1. β-silicon carbide, interstitial Si, 3C polytype, +2 charge state, S = 1, approximately C_3v symmetry: DD-PBE0 on HSE06 geometries (remark: such values missed their lab check; the ground state is unsure; the cell is far too small for this state; not corrected for spin contamination; values under 150 MHz may be the supercell's) zero-field splitting D (spin-spin part only) 6 MHz, size of the zero-field splitting E (spin-spin part only) 0.00 MHz